Simulation summary

[an optimally tuned hybrid with spin-orbit coupling] MgHgZn2S4 (I-42m): calculated bandgap = 3.18 eV
[hybrid DFT (HSE06)] Mg6O8V (Fm-3m, no. 225): calculated bandgap = 2.95 eV